Simulation summary

SrSi2-type barium disilicide, Ge_Si, 1 in 32; HSE06; substitution energy -0.17 eV
orthorhombic ZrGeSSe₃ [Cmc2₁, No. 36], sheet, 1 layer; r²SCAN+D3(BJ); heat of formation -0.89 eV/atom
monoclinic KV₂Br₃Cl₃ [Cm, No. 8]; HSE06; largest atomic spin magnetic moment 2.332 Bohr magnetons
Na2LiSc6Nb3N12 [Fmm2]; HSE06; calculated E_gap 1.93 eV
monoclinic Sr₂CoReO₆ [P2₁/c, No. 14], neutral V_O (site 2 of 3), 40-atom cell; r²SCAN (remark: not the ground state; doubtful); average outward relaxation of the first-neighbor shell around the defect -0.040 Å; maximum atomic displacement in the host lattice 0.471 Å
tetragonal HfTa₂Ge₂ [P4/mbm, No. 127]; HSE06; electronic density of states near the Fermi level (within about 0.2 eV) 0.176 states/eV per atom
In2Ga2SeS3 [Fmm2]; r²SCAN; density 4.677 g/cm^3; average nearest-neighbour interatomic distance 2.510 Å; a-axis length 6.146 Å; unit-cell parameter b 11.25 Å; cell parameter along the c axis 11.17 Å; average bond length from Se to its 2 closest atoms 2.433 Å
α-NiS [P63/mmc], (10-10) surface, 5.9 Å film; PBEsol; electronic density of states near the Fermi level (within about 0.2 eV) 0.623 states/eV per atom
Mn2Ir, (010) film, about 7 Å thick, with Co for the outermost Ir; HSE06; calculated E_gap 0.00 eV
Pd6Ga8Al [R-3], (0001) surface, 10.3 Å film; HSE06; calculated E_gap 0.00 eV
orthorhombic Mn₆Co₅Pt [Immm, No. 71], neutral V_Co (site 2 of 3), 24-atom cell, from the pure elements; r²SCAN; formation enthalpy 2.47 eV
monoclinic Ga₃Al₃NAs₅ [Pm, No. 6]; r²SCAN-L; electronic density of states near the Fermi level (within about 0.4 eV) 0.025 states/eV per atom
tetragonal Zr₄PdAg [P4/mmm, No. 123]; r²SCAN; electronic density of states near the Fermi level (within about 0.2 eV) 0.494 states/eV per atom
WMo2C3 [P-62m]; PBEsol; electronic density of states near the Fermi level (within about 0.4 eV) 0.210 states/eV per atom
Co3AuSn2 [P-3m1], (10-10) surface, 3.7 Å film; r²SCAN; average nearest-neighbour interatomic distance 2.510 Å; vertical distance between the film's topmost and bottommost nuclei 3.305 Å; minimum interatomic distance 2.377 Å
Sr2IrZn [R3m], neutral Sr interstitial, 28-atom cell; HSE06; electronic density of states near the Fermi level (within about 0.4 eV) 0.506 states/eV per atom